First-principles data

Task: estimate the r2SCAN molecular dynamics result for the recoil ejection of MgF2 from the surface of MgO(100) with 2 F substituted for each O at 0.7 per nm², from the bare surface (kick along the outward normal to the group MgF2 as a whole with ligands that it shared with its neighbours, which has 4 Mg-O and 5 F-Mg bonds to the surface and whose Mg lies 1.41 Å below the highest atom, 1.41 nm² cell at 0 K, one trajectory after a recoil of 11.7 eV).
Answer: magnetic moment within the MgF2's atomic spheres (at 110.67 fs) 0.00 μB